Calculated properties

r²SCAN gives an O atom (bonded to 1 In and 2 Ga at 1.86 to 2.33 Å) in non-crystalline InGaZnO4 (defect-free, melt-quenched sample 8) (remark: such values missed their lab check; a learned potential made the glass) a ¹⁷O quadrupolar coupling constant C_Q of 6.22 MHz and an asymmetry parameter of the nuclear quadrupole interaction of 0.45.
r²SCAN gives an O atom (bonded to 3 Ga; 2.58 Å from the defect) at an O vacancy (charge 0; the missing O was bonded to 3 Ga; nearest metals Ga at 1.4 Å, Ga at 1.5 Å, Ga at 2.3 Å, Ga at 3.2 Å and Ga at 3.6 Å) in non-crystalline Ga2O3 (remark: such values missed their lab check; a learned potential made the glass) a ¹⁷O quadrupolar coupling constant C_Q of 5.70 MHz and an asymmetry parameter of the nuclear quadrupole interaction of 0.36.